Calculated properties

harmonic transition-state theory on r²SCAN+rVV10//rev-vdW-DF2 run on the reaction SiI2OCH(CH2N(CH3)2)(CH3)* → dmap* + SiI2* on Si-terminated NiSi2(111), dmap: 1-dimethylamino-2-propoxide (remark: the same calculation in rev-vdW-DF2 missed its lab check on barriers; the saddle has no imaginary mode on a rigid slab; a reactant or product has no intact minimum) finished: log10 of the forward rate constant in s⁻¹ (200 °C) = 4.9, log10 of the forward rate constant in s⁻¹ (300 °C) = 6.2, log10 of the forward rate constant in s⁻¹ (400 °C) = 7.2
harmonic transition-state theory on optB88-vdW//rev-vdW-DF2 run on formation of cyclo[C(CH2CH3)CCHCHCH]* and H* from adsorbed C5H4Et on Ru(10-15) (remark: the same calculation in rev-vdW-DF2 missed its lab check on barriers) finished: log10 of the forward rate constant in s⁻¹ (200 °C) = 7.9, log10 of the forward rate constant in s⁻¹ (300 °C) = 8.8, log10 of the forward rate constant in s⁻¹ (400 °C) = 9.5, log10 of the backward rate constant in s⁻¹ (300 °C, per site at unit coverages) = 6.5